First-principles data

bare Cu(111) surface, reacted O3 (split into O2 (on Cu) and O (on Cu)), surface coverage 1.14 nm⁻²
functional: r²SCAN on r²SCAN+rVV10 geometries
remark: other products may be lower
work function with the adsorbate: 5.58 eV

Ru(0001), with a quarter layer of O in hcp hollows (2×2), intact adsorbed BuOH, coverage 0.99 per nm²
functional: r²SCAN on r²SCAN+rVV10 geometries
work function with the adsorbate: 4.38 eV